{"formula": "ordered Cd0.5Hg0.5S", "sg": "R-3m, #166", "xc": "SCAN+rVV10", "density of states within about 0.4 eV of the Fermi level [states/eV per atom]": 0.327}